{"formula": "TiPtBi", "sg": "R-3m", "xc": "r2SCAN+rVV10", "electrons per atom (filled shells, Bi 6p)": 3.5, "band centre from the Fermi level (filled shells, Bi 6p) [eV]": -2.68}
{"formula": "La3Mg2Ga", "sg": "P-3m1", "xc": "r²SCAN", "electrons per atom (filled shells, Ga 4p)": 2.2, "band centre from the Fermi level (filled shells, Ga 4p) [eV]": -1.31}
{"formula": "Cu2CdSnTe3Se", "sg": "Cm", "xc": "r2SCAN+rVV10", "electrons per atom (filled shells, Cu 3d)": 9.8, "band centre from the valence band top (filled shells, Cu 3d) [eV]": -2.27, "electrons per atom (filled shells, Cd 4d)": 10, "band centre from the valence band top (filled shells, Cd 4d) [eV]": -9.08, "electrons per atom (filled shells, Sn 5s)": 1.4, "band centre from the valence band top (filled shells, Sn 5s) [eV]": -8.37}
{"formula": "Y2TiIr4Si3", "sg": "P-4m2", "xc": "r²SCAN", "electrons per atom (filled shells, Si 3p)": 2.9, "band centre from the Fermi level (filled shells, Si 3p) [eV]": -4.25}
{"formula": "Ag6ThF12", "sg": "R-3", "xc": "r²SCAN", "electrons per atom (filled shells, F 2p)": 5.6, "band centre from the Fermi level (filled shells, F 2p) [eV]": -4.19}
{"formula": "HfZr2Ir3", "sg": "Immm", "xc": "r²SCAN", "electrons per atom (filled shells, Hf 5d)": 3.0, "band centre from the Fermi level (filled shells, Hf 5d) [eV]": -3.53, "electrons per atom (filled shells, Zr 4d)": 2.9, "band centre from the Fermi level (filled shells, Zr 4d) [eV]": -2.69, "electrons per atom (filled shells, Ir 5d)": 8.0, "band centre from the Fermi level (filled shells, Ir 5d) [eV]": -3.15}
{"formula": "Sc4CoRu2In", "sg": "R-3m", "xc": "r²SCAN", "electrons per atom (filled shells, In 5s)": 1.2, "band centre from the Fermi level (filled shells, In 5s) [eV]": -6.29, "electrons per atom (filled shells, In 5p)": 2.6, "band centre from the Fermi level (filled shells, In 5p) [eV]": -2.33}
{"formula": "Rh3ZnGa2", "sg": "P4/mmm", "xc": "r²SCAN", "electrons per atom (filled shells, Rh 4d)": 8.5, "band centre from the Fermi level (filled shells, Rh 4d) [eV]": -2.67, "electrons per atom (filled shells, Zn 3d)": 10, "band centre from the Fermi level (filled shells, Zn 3d) [eV]": -7.13, "electrons per atom (filled shells, Ga 4s)": 1.0, "band centre from the Fermi level (filled shells, Ga 4s) [eV]": -7.85}
{"formula": "Zr3Au4Zn4", "sg": "Immm", "xc": "r²SCAN", "electrons per atom (filled shells, Zr 4d)": 3.3, "band centre from the Fermi level (filled shells, Zr 4d) [eV]": -2.18, "electrons per atom (filled shells, Au 5d)": 9.6, "band centre from the Fermi level (filled shells, Au 5d) [eV]": -5.21, "electrons per atom (filled shells, Zn 3d)": 10, "band centre from the Fermi level (filled shells, Zn 3d) [eV]": -7.54}
{"formula": "elpasolite Rb2NaErF6", "xc": "r²SCAN", "electrons per atom (filled shells, Rb 4p)": 6.0, "band centre from the valence band top (filled shells, Rb 4p) [eV]": -6.86, "electrons per atom (filled shells, Er 5d)": 1.1, "band centre from the valence band top (filled shells, Er 5d) [eV]": -1.36, "electrons per atom (filled shells, F 2p)": 5.7, "band centre from the valence band top (filled shells, F 2p) [eV]": -0.71}
{"formula": "Y5SeS5", "sg": "C2/m", "xc": "r²SCAN", "electrons per atom (filled shells, Y 4d)": 2.0, "electrons per atom (filled shells, Se 4p)": 4.5, "band centre from the Fermi level (filled shells, Se 4p) [eV]": -5.41, "electrons per atom (filled shells, S 3p)": 4.7, "band centre from the Fermi level (filled shells, S 3p) [eV]": -4.69}
{"formula": "Cr2N", "sg": "P21/c", "xc": "r²SCAN", "electrons per atom (filled shells, Cr 3d)": 4.8, "band centre from the Fermi level (filled shells, Cr 3d) [eV]": -2.63, "electrons per atom (filled shells, N 2p)": 4.2, "band centre from the Fermi level (filled shells, N 2p) [eV]": -6.26}
{"formula": "NiAuIn4", "sg": "P4/mmm", "xc": "r²SCAN", "electrons per atom (filled shells, In 5p)": 2.1, "band centre from the Fermi level (filled shells, In 5p) [eV]": -3.46}
{"formula": "Ba3GaSn2O9", "sg": "P-3m1", "xc": "r²SCAN", "electrons per atom (filled shells, Ba 5p)": 5.9, "band centre from the Fermi level (filled shells, Ba 5p) [eV]": -10.06, "electrons per atom (filled shells, Ga 4s)": 0.5, "band centre from the Fermi level (filled shells, Ga 4s) [eV]": -5.91, "electrons per atom (filled shells, Ga 4p)": 0.8, "band centre from the Fermi level (filled shells, Ga 4p) [eV]": -3.50}
{"formula": "SrPtZn11", "sg": "C2/m", "xc": "r²SCAN", "electrons per atom (filled shells, Pt 5d)": 9.4, "band centre from the Fermi level (filled shells, Pt 5d) [eV]": -3.71, "electrons per atom (filled shells, Zn 3d)": 10, "band centre from the Fermi level (filled shells, Zn 3d) [eV]": -7.65}
{"formula": "Ag4Te3Se2", "sg": "C2/m", "xc": "r2SCAN+rVV10", "electrons per atom (filled shells, Se 4p)": 4.6, "band centre from the Fermi level (filled shells, Se 4p) [eV]": -3.14}